Calculated properties

## Li$_2$HP$_3$O$_9$ [P1, #1]
HSE results
theoretical bandgap energy: 7.84 eV

## RbNaPoCl$_6$ [P312, #149]
r2SCAN+rVV10 results
average Rb Bader charge: 0.89 e
average Na Bader charge: 0.88 e
average Po Bader charge: 2.04 e
average Cl Bader charge: -0.63 e

## AgInSnS$_4$ [Imma, #74]
r2SCAN shifted to the HSE06 gap results
theoretical E$_{onset}$ − E$_g$: 0.22 eV
optical absorption edge at 10 μm⁻¹ (direct transitions only): 2.75 eV
direct absorption coefficient at 589 nm: 6.7 per μm
limiting efficiency of a 0.5-micrometre-thick solar cell based on the direct absorption spectrum: 25.1 %

## ZnAlVO$_4$ [Imma, #74]
r2SCAN+U results
volume per atom: 10.1 Å³/atom

## SrCu$_3$Si$_2$ [C2/m, #12]
r²SCAN results
main component V$_{zz}$ of the EFG tensor at Sr: -1.92 ×10²¹ V/m²
EFG asymmetry parameter η at the Sr site: 0.22
Sr quadrupolar coupling magnitude: 14.2 MHz
max. NQR freq. (Sr): 2.36 MHz

## Ba8RuAg2 [C2/m]
r2SCAN+rVV10 results
average Ba Bader charge: 0.57 e
average Ru Bader charge: -1.92 e
average Ag Bader charge: -1.32 e

## Fr2LiTaTe4 [Fddd]
r2SCAN+rVV10 results
Ta 5d electron count per atom (filled states): 3.8
occupied Ta 5d band centre relative to the VBM: -2.03 eV
Te 5s electron count per atom (filled states): 1.8
occupied Te 5s band centre relative to the VBM: -10.18 eV
Te 5p electron count per atom (filled states): 4.7
occupied Te 5p band centre relative to the VBM: -1.59 eV

## Y5Ga2B8 [P4/mbm]
r²SCAN results
imaginary part of the interband dielectric function at 0.5 eV: 54
imaginary part of the interband dielectric function at 0.75 eV: 35
imaginary part of the interband dielectric function at 1 eV: 25
imaginary part of the interband dielectric function at 1.25 eV: 21
imaginary part of the interband dielectric function at 1.5 eV: 17
imaginary part of the interband dielectric function at 2 eV: 17